Simulation summary

| crystal | symmetry | method | result |
|---|---|---|---|
| Ir₂Si(010) on a B(01-12) substrate | - | r²SCAN+rVV10 | d_min (film–substrate) 2.06 Å; interface dipole barrier 0.334 eV |
| SiTi₂ | P6₂22, #180 | r2SCAN meta-GGA | bulk modulus B0 145 GPa |